compound & symmetry & system & theory & remark & result \\
\hline
LaGa$_6$ intermetallic & P4/nbm, #125 & - & r²SCAN+SOC & - & DOS within ~0.4 eV of E$_F$ 0.230 states/eV per atom \\
Cd$_3$Hg$_2$ZnSbSe$_5$ & P1, #1 & mid pair & r²SCAN & doubtful & pair interaction energy (negative = attractive) -0.391 eV \\
Tl6Cd2BiSb & Pm & - & rMS-RPBEl & - & DOS within ~0.4 eV of E$_F$ 0.466 states/eV per atom \\
SnTaVS$_6$ (tin tantalum vanadium sulfide) & Cm, #8 & two-dimensional (2D) nanosheet, 1 ML & r²SCAN+D3(BJ) & doubtful: the average over energy may be far from the value at the Fermi level itself, and can even change the other way & DOS within ~0.2 eV of E$_F$ 0.129 states/eV per atom \\